Simulation summary

When C on N's site next to Si on Ga's site in wurtzite GaN in P63mc is calculated with HSE06 hybrid DFT (remark: shallow levels aren't counted), the highest stable charge is 1 e and the lowest stable charge is 0 e.